LiCa2AgCl6 (lithium calcium silver chloride) (R3, No. 146) was studied in N12, where its effective mass of electrons equals 0.57 m₀.
Within HSE06+D3, C5H13Cl3N2Mg (P21) is found to have an effective mass of electrons of 1.08 m₀.